formula & symmetry & system & theory & remark & result \\
\hline
β-yttrium pyrosilicate & - & +2% biaxial (001) strain at constant perpendicular cell length & DFT-r2SCAN & - & static dielectric constant κ 9.3 \\
SrZnAg & P-6m2 & - & DFT (LDA) & - & cell volume per atom 23.6 Å^3/atom \\
CuSiSO$_2$ & Pmc2$_1$ & - & HSE06+D3(BJ) & doubtful & Hill shear modulus 24.91 GPa; isotropic Young's modulus in the Voigt–Reuss–Hill (VRH) scheme 62.95 GPa; ω$_{max}$(Γ) of the simulation cell 1031 cm⁻¹; ν$_{VRH}$ 0.264 \\
SrPtAs & I4$_1$md & - & RPA@r2SCAN & - & formation enthalpy -1.07 eV per atom \\